rVV10 run on C₉H₁₁ClN₂O [No. 2], at 1 GPa finished: calculated minimum direct band gap = 2.585 eV
DFT (PBEsol) run on PbSn₄HgSe₆ [No. 10] finished: ΔEf = -0.39 eV per atom
rMS-RPBEl run on ordered ZrPtSe₃.₅Te₀.₅ [No. 156], +3.6% shear strain between [1-100] and [11-20] finished: average DOS within approximately ±0.4 eV of the Fermi level = 0.203 states/eV per atom
MACE-MPA-0 (machine-learned potential) run on Ca2UCdO6 [Fm-3m] (remark: without LO-TO splitting) finished: top zone-centre optical mode = 771 cm⁻¹
DFT (PBEsol) run on Sn4GeSiC2 [Pm], +4.5% uniaxial strain along [100] finished: volume = 22.4 Å3/atom
SevenNet-0 (machine-learned potential) run on ordered Hf₀.₅Zr₁.₅PbAs [No. 156] finished: volume = 23.1 Å3/atom
r2SCAN+rVV10 run on C₂H₆Zn [No. 14], at 2 GPa finished: volume = 8.0 Å3/atom
rev-vdW-DF2 run on La₂NBr₂ [No. 164] finished: volume = 26.2 Å3/atom
PET-OMat-S (machine-learned potential) run on Mn₂CoPt₂Cu₃ [No. 38] finished: volume = 13.2 Å3/atom
B1WC run on In₂Ti₂O₇ [No. 12], +2% biaxial strain in the (001) plane finished: calculated bandgap energy = 4.48 eV
DFT (PBEsol) run on Fe₂S₃N [No. 9] finished: ΔEf = -0.39 eV per atom
SevenNet-l3i5 (machine-learned potential) run on V₆InSn [No. 200] finished: aggregate compressional wave velocity VP = 5.254 km/s, speed of sound (shear waves, polycrystal) = 2.130 km/s, Debye temperature derived from elastic moduli = 288.3 K